Calculated properties

H/Si(100)-(2×1) at 1 ML coverage (one H on each dimerized Si), band of the symmetric N-C stretch of CH3 bonded to N (mixed with the rock of CH3 bonded to N; 2 modes per cell) at the reacting site after the step Si-H* + HfCp(NMe2)3 → Si-Hf(C5H5)(NMe2)2* + HNMe2, 1.2 nm² cell
functional: GGA-PBEsol
remark: the product may have lower forms
intensity-weighted mean harmonic frequency: 949 1/cm

fluorinated MgO(111), with 13.1 bridging F per nm², band of the antisymmetric Mg-F stretch of F bonded to three Mg (mixed with the motion of the slab's own bonds; 15 modes per cell), 0.9 nm² cell
functional: GGA-PBEsol
remark: such values missed their lab check in r2SCAN+rVV10
intensity-weighted mean harmonic frequency: 400 1/cm

H-covered In0.5Ga0.5P(001)-2×2, band of the bend of PH bonded to Ga, In and P (the lower in wavenumber of 2 such; one mode per cell) at the reacting site before the step PH3(g) + H* → PH2* + H2(g) (at a surface P atom; with one H on each dimer), 1.3 nm² cell
functional: rev-vdW-DF2
ω_harm: 569 1/cm

m-HfO2, complex of an indium atom occupying a hafnium lattice site and a nitrogen atom occupying an oxygen lattice site, charge +1, at a 3-fold site of O, C1 symmetry, local vibrational mode: the only one, mainly a stretch of O-N
functional: HSE06 at r2SCAN's lattice
remark: its lab check passed, but had no case like this
harmonic vibrational wavenumber: 1043 1/cm

2H-MoS2 (space group P63/mmc), carbon atom occupying a sulfur lattice site, 2H polytype, at the measured lattice, charge 0, C3v symmetry, local vibrational mode: the highest of 2, 2-fold degenerate
functional: GGA-PBEsol
harmonic vibrational wavenumber: 621 1/cm

hydroxylated α-Al2O3(0001), with 15.3 bridging OH per nm², band of the bend of OH bonded to two Al (the 2nd highest in wavenumber of 3 such; 2 modes per cell) at the reacting site before the step O-H* + O-HfCl3* → (O)2HfCl2* + HCl (earlier: HfCl4 binds at O-H and loses Cl as HCl), 1.4 nm² cell
functional: GGA-PBEsol
remark: such values missed their lab check in r2SCAN+rVV10
intensity-weighted mean harmonic frequency: 828 1/cm

β-Si3N4(0001) with NH2 and NH coverages of 6.0 and 6.0 nm⁻², band of the scissor of NH2 bonded to Si (3 modes per cell) at the reacting site before the step N-H* + HfCp(NMe2)3 → N-Hf(C5H5)(NMe2)2* + HNMe2, 1.5 nm² cell
functional: r2SCAN+rVV10
remark: such values missed their lab check in r2SCAN+rVV10
intensity-weighted mean harmonic frequency: 1529 1/cm
vibrational wavenumber in the harmonic approximation with hydrogen exchanged for deuterium: 1145 1/cm

ordered Hf0.5Zr0.5O2 (space group Pc), complex of an yttrium atom occupying a hafnium lattice site and the hydrogen interstitial, polar orthorhombic phase, Hf and Zr in alternate (001) planes, charge -2, C1 symmetry, local vibrational mode: the 3rd highest of 3
functional: HSE06 at r2SCAN's lattice
harmonic vibrational wavenumber: 1119 1/cm

amorphous SiO2 with 4.1 OH per nm², band of the umbrella of CH3 bonded to N (2 modes per cell) at the reacting site after the step O-H* + SiMe3(NMe2) → O-SiMe2(NMe2)* + CH4, 1.5 nm² cell
functional: GGA-PBEsol
remark: such values missed their lab check in r2SCAN+rVV10; one small patch, and a learned potential made the glass; the product may have lower forms
intensity-weighted mean harmonic frequency: 1379 1/cm

AlN(10-10) surface with each top-layer Al capped by one NH2 and each top-layer N by one H, band of the N-H stretch of weakly hydrogen-bonded NH bonded to three Al (2 modes per cell) at the reacting site before the step N-H* + SiMe3(NMe2) → N-SiMe3* + HNMe2, 0.9 nm² cell
functional: GGA-PBEsol
intensity-weighted mean harmonic frequency: 3143 1/cm

bixbyite In2O3 (space group Ia-3), complex of a nitrogen atom occupying an oxygen lattice site and an oxygen monovacancy, charge +1, C1 symmetry, local vibrational mode: the only one
functional: HSE06 at r2SCAN's lattice
remark: its lab check passed, but had no case like this
harmonic vibrational wavenumber: 688 1/cm

baddeleyite (ZrO2), complex of a magnesium atom occupying a zirconium lattice site and the hydrogen interstitial, charge -1, C1 symmetry, local vibrational mode: the 2nd highest of 2, a bend or wag of H across its bond to O
functional: r²SCAN
harmonic vibrational wavenumber: 1122 1/cm
harmonic frequency with the defect's H replaced by D: 815 1/cm